Computed values

When Sc2GaN3 (P-3m1, #164) is calculated with LDA, the effective mass of electrons is 0.39 mₑ.
When beta-silicon carbide (biaxially strained by +0.5% in the (001) plane) is calculated with PBE+D3(BJ) (remark: doubtful: the result may have an error that comes from the set-up or the analysis), the effective mass of electrons is 0.29 mₑ. In the lab, unstrained SiC (zincblende, F-43m) shows an electron mass of 0.31 m_e.
When Sn3Si5 (P-4m2) is calculated with r2SCAN, the effective mass of electrons is 0.28 mₑ.
When 2H-tin disulfide is calculated with LDA, the effective mass of electrons is 0.35 mₑ.
When 2H-silver gallium oxide (P63/mmc, #194) is calculated with LDA, the effective mass of electrons is 0.33 mₑ.
We ran PBE on TiSiC2 (P-4m2, #115) (biaxially strained by +2% in the (110) plane, cell otherwise fixed) and found that its effective mass of electrons is 0.50 mₑ.
We ran PBEsol on cubic boron arsenide (biaxially strained by +3% in the (001) plane, cell otherwise fixed) and found that its effective mass of electrons is 0.30 mₑ.
When titanium orthosilicate (I-4, #82) (with the lattice vectors of GeSiO4) is calculated with LAK (remark: doubtful), the effective mass of electrons is 4.29 mₑ.